1. Ca2Co2Cu in Immm, #71, spins parallel: HSE12s (remark: doubtful: the run may have ended in a false, metastable or unconverged electronic or spin state) near-Fermi-level density of states (DOS, window half-width ≈ 0.4 eV) 0.444 states/eV per atom, spin polarization near E_F -30.76 %, highest spin moment of any atom 1.895 μB
2. Cs3NbO2S2 in Imm2, #44: PET-MAD-S 1.6 (machine-learned potential) (remark: doubtful: it relaxed to a cell whose proportions differ from the given one's by over 8%) average volume per atom 33.6 A^3/atom
3. HfSn2SSe5 in P3m1, #156: TASK calculated band gap 1.43 eV
4. LaAg2Zn in C2/c: PET-OMat-S (machine-learned potential) (remark: without LO-TO splitting) ω_max(Γ) 176 cm⁻¹
5. MnTcF6 in Fm-3m, #225, spins ferromagnetic: DFT-PBEsol electron band mass 3.54 m0
6. Ta4Os in I4/m: HISS+SOC calculated band gap 0.00 eV
7. ZrTiVN3 in P3m1, #156, -4.5% biaxial strain in the (11-20) plane, other dimensions held: DFT (LDA) near-Fermi-level density of states (DOS, window half-width ≈ 0.2 eV) 0.452 states/eV per atom, E_strain 101.2 meV atom⁻¹, average in-plane stress (tensile positive) -41.19 GPa
8. LiCoN in Pmn21: DFT-PBEsol formation energy per atom -0.40 eV per atom
9. MgSc2SnO in P4/mmm: TPSS near-Fermi-level density of states (DOS, window half-width ≈ 0.2 eV) 0.634 states/eV per atom
10. CH3F2NOS in P-1, #2, at 1 GPa: rVV10 (remark: doubtful: two programs disagree under rVV10) harmonic mean of the directional hole effective masses 4.991 m0
11. Zr2Sn3S4Se6 in P3m1, #156: r2SCAN+D3(BJ) average volume per atom 24.7 A^3/atom
12. HfTiVN4 in Cmc21: DFT-PBEsol formation energy per atom -1.46 eV per atom
13. Au2CdPbS4 in Pmn21, #31: SCAN (remark: doubtful: it includes the strain energy of another functional's geometry) formation energy per atom -0.25 eV per atom
14. Ti2SiN in R-3m: DFT-r2SCAN formation energy per atom -1.20 eV per atom
15. Hg3PbTe4 in P-43m, #215: EV93 (remark: doubtful: the gap is so narrow that the bands may be inverted) harmonic mean of the directional hole effective masses 1.238 m0
16. CaPd5 in F-43m, #216, on the lattice of SrPd5: mBEEF calculated band gap 0.00 eV